Computed values

DFT (r2SCAN) predicts that the Hf_Nb defect in Nb2C (niobium subcarbide) in P-3m1, #164 (1/18 substitution) has a length of lattice vector a of 3.137 Å, a c-axis lattice parameter of 4.994 Å, a mean distance between the dopant and its 3 nearest neighbours of 2.256 Å and a change in cell volume per atom of 0.663 %. DFT-PBEsol gives the P_S defect (site 1 of 3) in LiBa2AlS4 in P21/m, #11 (1/16 substitution) a substitutional energy of 2.94 eV. DFT (r2SCAN) predicts that a sheet of In2ZrI6 in R-3 (2 layers) has a theoretical E_gap of 1.55 eV. BEEF-vdW gives Sc4PtIn3 in P4/mmm (remark: doubtful: it includes the strain energy of another functional's geometry) a formation energy per atom of -0.59 eV per atom. DFT (r2SCAN) gives Ba3SrHf2Se8 in Pm, #6 a formation energy per atom of -1.99 eV per atom. DFT (r2SCAN) predicts that Hf substituting for Sb in famatinite Cu3SbS4 in I-42m (1 in 4) has a density of states N(E) averaged over approximately E_F ± 0.4 eV of 0.380 states/eV per atom. hybrid DFT (HSE06) predicts that a sheet of Pb2ZnO2Cl2 in C2/m (1 layer) has a theoretical E_gap of 4.37 eV. hybrid DFT (HSE06) gives a (110)-oriented Ti4Co5Ag surface in P4/mmm, #123 (t_film = 6.3 Å) a workfunction of 4.46 eV. r²SCAN+D3(BJ) predicts that the Lu_W defect in hexagonal tungsten disulphide (1/8 substitution) has a substitutional energy of 0.71 eV. PBEsol+DMFT predicts that Fe5Pt4 in I4/mmm, #139 has a highest long-lived on-site d-electron moment in the paramagnetic (PM) phase of 2.324 μB and a largest equal-time local magnetic moment of any d shell of 2.668 μB. PET-OMat-S (machine-learned potential) predicts that CrIr2Zn in P4/mmm, #123 has a formation energy per atom of -0.22 eV per atom. hybrid DFT (HSE06) predicts that the (110) surface of Lu2Ge2O7 in C2/m (5.4 Å film) has a conduction band minimum below the vacuum level of 2.86 eV. PBEsol+SOC gives the Nb_Ni defect in gamma′-trinickel aluminide (1/24 substitution) a density of states N(E) averaged over approximately E_F ± 0.4 eV of 0.883 states/eV per atom, a total spin moment per cell of 0.027 μB and a maximum atom-resolved spin moment of 0.005 μB. MS1 predicts that Mg7ReC12 in Cm, #8 (far configuration) (remark: doubtful: the moment doesn't fit the electron count, so bands are partly filled on this k-mesh) has a total spin moment per cell of 1.334 μB and a maximum atom-resolved spin moment of 0.552 μB. DFT-PBEsol gives YRu2BP in Cmcm, #63 a V/N of 14.7 Å³/atom. DFT (LDA) gives the S_Se defect in Y6P3TeSe2 in P-1, #2 (1/6 substitution) (remark: doubtful: it includes the strain energy of another functional's geometry) a substitutional energy of -0.46 eV.